Calculated properties

monoclinic RuPt (C2/m) | PBEsol | E$_{f}$: 0.09 eV atom⁻¹
monoclinic HfZr$_{4}$TiN$_{6}$ (Cm) | PET-MAD-S 1.6 (machine-learned potential) | E$_{f}$: -1.93 eV atom⁻¹
monoclinic Ca$_{2}$WN$_{2}$ (C2/m) | PBE | E$_{f}$: -0.71 eV atom⁻¹
orthorhombic ordered MgCrPBr$_{0.75}$Cl$_{0.25}$ (Imm2) | PBEsol | E$_{f}$: -0.30 eV atom⁻¹
monoclinic ordered PtGe$_{0.5}$Si$_{0.5}$ (P2$_{1}$/m) | PBE (remark: doubtful: it includes the strain energy of another functional's geometry) | E$_{f}$: -0.55 eV atom⁻¹
monoclinic ordered Nb$_{0.75}$Ta$_{0.25}$Al$_{2}$ (Cm) | r2SCAN (remark: doubtful: it includes the strain energy of another functional's geometry) | E$_{f}$: -0.37 eV atom⁻¹
orthorhombic ordered Mg$_{0.4}$Zn$_{0.6}$Te (Imm2) | PBEsol | E$_{f}$: -0.55 eV atom⁻¹
triclinic ZnInAl$_{3}$ (P-1) | r2SCAN (remark: doubtful: it includes the strain energy of another functional's geometry) | E$_{f}$: 0.14 eV atom⁻¹
ZnPS3 (C2/m) | PBE+D3(BJ) | E$_{f}$: -0.51 eV atom⁻¹
trigonal In$_{2}$AlP$_{3}$ (P3m1) | PBEsol | E$_{f}$: -0.31 eV atom⁻¹
tetragonal ordered PbS$_{0.5}$Se$_{0.5}$ (P4/mmm) | PBEsol | E$_{f}$: -0.53 eV atom⁻¹
orthorhombic SnHf$_{3}$O$_{8}$ (Immm) | PBEsol (remark: doubtful: it includes the strain energy of another functional's geometry) | E$_{f}$: -3.15 eV atom⁻¹
4H-SiC (P63mc) | PBEsol | E$_{f}$: -0.27 eV atom⁻¹ [expt.: formation enthalpy -0.345 eV/atom (4H)]
orthorhombic In$_{3}$NPAs (Imm2) | revTPSS (remark: doubtful: it includes the strain energy of another functional's geometry) | E$_{f}$: 0.06 eV atom⁻¹
monoclinic Sb$_{2}$STe$_{2}$ (C2/m) | r2SCAN+D3(BJ) (remark: doubtful: it includes the strain energy of another functional's geometry) | E$_{f}$: -0.17 eV atom⁻¹
PtPdSi (C2/m) | optB88-vdW (remark: doubtful: it includes the strain energy of another functional's geometry) | E$_{f}$: -0.53 eV atom⁻¹
monoclinic K$_{4}$AgAuP$_{2}$ (C2/m) | AM05 (remark: doubtful: it includes the strain energy of another functional's geometry) | E$_{f}$: -0.38 eV atom⁻¹
monoclinic ordered PtS$_{0.25}$SeTe$_{0.75}$ (Pm) | MACE-MPA-0 (machine-learned potential) (remark: doubtful: it includes the strain energy of another functional's geometry) | E$_{f}$: -0.10 eV atom⁻¹
Hf2ZrSnO8 (Immm) | PBEsol | E$_{f}$: -3.06 eV atom⁻¹
tetragonal TlInTe$_{2}$ (I4/mcm) | BLYP (remark: doubtful: it includes the strain energy of another functional's geometry) | E$_{f}$: -0.37 eV atom⁻¹
monoclinic Li$_{2}$H$_{2}$SeO$_{5}$ (P2$_{1}$) | PBEsol | E$_{f}$: -1.40 eV atom⁻¹ [expt.: formation enthalpy -1420 kJ/mol (single crystal, 298.15 K, solution calorimetry)]
CsH2AsO4 (P21/m) | MACE-MPA-0 (machine-learned potential) | E$_{f}$: -1.53 eV atom⁻¹
monoclinic AgPt$_{3}$Au$_{2}$ (C2) | r2SCAN | E$_{f}$: 0.02 eV atom⁻¹
L12 MnPt$_{3}$ (Pm-3m) | MACE-MPA-0 (machine-learned potential) | E$_{f}$: -0.38 eV atom⁻¹